formula, space group, system, theory, remark, result
SnPd₅Si, "P4/mmm, #123", -, PBEsol + spin-orbit coupling, -, plasma energy ħω_p along a 3.2 eV; Drude plasma energy ħω_p in the c direction 3.5 eV
ScCuBaS₃, "Cmcm, #63", hole-type charge carriers, HSE06 + spin-orbit coupling, -, peak τ-scaled power factor σS²/τ at 300 K under the constraint abs(S) ≥ 100 μV K⁻¹ 6.2 ×10¹⁰ W/(m K² s)
RbYTe2, P63/mmc, -, HSE06 + spin-orbit coupling, -, thermopower of the undoped material at 900 K assuming DOS-proportional scattering 384 μV K⁻¹
CrGeWO₆, "P4₂nm, #102", calculated at 600 K, r2SCAN+U, -, frequency ω at which the normalized cumulative κL reaches 50% 80 1/cm; frequency ω at which the normalized cumulative κL reaches 90% 230 1/cm
orthorhombic lead pyroantimonate, "Ima2, #46", hole-type charge carriers, HSE06 + spin-orbit coupling, -, S at carrier concentration 1e+18 cm⁻³ and T = 600 K 788 μV K⁻¹; S at carrier concentration 1e+19 cm⁻³ and T = 600 K 590 μV K⁻¹; S at carrier concentration 1e+20 cm⁻³ and T = 600 K 392 μV K⁻¹; S at carrier concentration 1e+21 cm⁻³ and T = 600 K 194 μV K⁻¹
IrNb₃, "Pm-3n, #223", calculated at 600 K, DFT-r2SCAN, -, median mean free path of heat-carrying phonons 28 nm; median group speed of heat-conducting phonon modes 2.6 km/s; median lifetime of the phonons responsible for heat conduction 12 ps
GaZn₂AgO₄, "I-42m, #121", -, HSE06 + spin-orbit coupling, -, undoped electrical conductivity over relaxation time along the a axis at 900 K 0.00074 ×10¹⁸ per Ω m s; undoped conductivity σ along lattice vector c divided by scattering time τ at 900 K 0.00073 ×10¹⁸ per Ω m s
InCdPSe, "R3m, #160", calculated at 600 K, r2SCAN+rVV10, -, frequency ω at which the normalized cumulative κL reaches 50% 33 1/cm; frequency ω at which the normalized cumulative κL reaches 90% 82 1/cm
ZrNiF₆, "R-3, #148", -, r2SCAN+U and HSE06, -, static relative permittivity 5.7
cobalt hydroxybromide (Co₂(OH)₃Br), "C2/m, #12", -, r2SCAN+U and HSE06, -, highest LO frequency of the IR-active modes 3718 1/cm
PtSO4, P42/m, electrons, r2SCAN + spin-orbit coupling, "The electrons are so heavy that they may hop rather than move in bands, which the calculation assumes", S at carrier concentration 1e+18 cm⁻³ and T = 600 K -826 μV K⁻¹; S at carrier concentration 1e+19 cm⁻³ and T = 600 K -627 μV K⁻¹; S at carrier concentration 1e+20 cm⁻³ and T = 600 K -429 μV K⁻¹; S at carrier concentration 1e+21 cm⁻³ and T = 600 K -232 μV K⁻¹
alpha-PbAlO₄B, -, -, DFT-r2SCAN, -, Fröhlich α (electrons) 2.55; conduction-band polaron binding energy 156 meV; electron polaron mass 1.4 m_e; dimensionless Fröhlich hole–phonon coupling constant 3.14; binding energy E_pol of a hole polaron 195 meV; m* (hole polaron) 2.5 m_e
IrDySi₃, "I4mm, #107", conduction electrons, DFT-HSE06, -, S at carrier concentration 1e+18 cm⁻³ and T = 600 K 4 μV K⁻¹; S at carrier concentration 1e+19 cm⁻³ and T = 600 K 4 μV K⁻¹; S at carrier concentration 1e+20 cm⁻³ and T = 600 K 4 μV K⁻¹; S at carrier concentration 1e+21 cm⁻³ and T = 600 K 4 μV K⁻¹
huntite-type yttrium gallium borate, -, -, DFT-r2SCAN, -, static relative permittivity 14.1
AgFeSe₂O₈, "C2/m, #12", -, r2SCAN+U, -, V/N 13.7 Å^3/atom
CoFe₄Ge₂, "R-3m, #166", -, DFT-PBEsol, -, majority-spin plasma energy 3.6 eV; density of states at the Fermi energy in the majority spin channel 0.32 per eV per atom; λep for majority-spin carriers 0.35; spin-resolved λtr for the majority channel 0.33; spin-resolved plasma frequency (minority channel) 1.9 eV; minority-spin density of states at the Fermi level 0.21 per eV per atom